{"formula": "PtBa₂O₂F₂", "sg": "I4/mmm", "xc": "AM05+U", "electronic density of states near the Fermi level (within about 0.2 eV) [states/eV per atom]": 0.463}
{"formula": "Nb₃Se₂", "sg": "I4/mmm", "case": "+1% biaxial strain in the (001) plane", "xc": "LDA", "electronic density of states near the Fermi level (within about 0.2 eV) [states/eV per atom]": 0.442}
{"formula": "ReV", "sg": "Imma", "case": "on the lattice of VCr", "xc": "PBEsol", "electronic density of states near the Fermi level (within about 0.2 eV) [states/eV per atom]": 0.499, "avg. Fermi velocity vF [10⁵ m/s]": 6.617, "G_VRH [GPa]": 214.3, "Hill-averaged Young's modulus [GPa]": 563.5, "Hill-averaged Poisson ratio": 0.315, "aggregate compressional wave velocity VP [km s⁻¹]": 6.932}
{"formula": "SrPdS2O", "sg": "Cmcm", "case": "on the lattice of SrNiS2O", "xc": "PBEsol", "electronic density of states near the Fermi level (within about 0.2 eV) [states/eV per atom]": 0.446}
{"formula": "Al₂CoRh₄Cr", "sg": "P4/mmm", "xc": "LDA", "electronic density of states near the Fermi level (within about 0.2 eV) [states/eV per atom]": 1.394, "spin polarization near the Fermi level [%]": -15.49, "largest atomic spin magnetic moment [μB]": 2.238}
{"formula": "GaInSb₂", "sg": "P4/mmm", "xc": "LDA", "electronic density of states near the Fermi level (within about 0.2 eV) [states/eV per atom]": 0.583, "avg. Fermi velocity vF [10⁵ m/s]": 8.746, "G_VRH [GPa]": 17.84, "Hill-averaged Young's modulus [GPa]": 48.95, "elastic constant C11 [GPa]": 89.54, "elastic constant C12 [GPa]": 77.18}
{"formula": "ZrFe₄Hf", "sg": "F4̄3m", "case": "-1% uniaxial strain along [001]", "xc": "GAM", "electronic density of states near the Fermi level (within about 0.2 eV) [states/eV per atom]": 0.552, "spin polarization near the Fermi level [%]": 0.13, "largest atomic spin magnetic moment [μB]": 2.201}
{"formula": "CoNi4Ag3", "sg": "Cmmm", "xc": "PBEsol", "electronic density of states near the Fermi level (within about 0.2 eV) [states/eV per atom]": 1.253, "spin polarization near the Fermi level [%]": -74.24, "largest atomic spin magnetic moment [μB]": 1.866}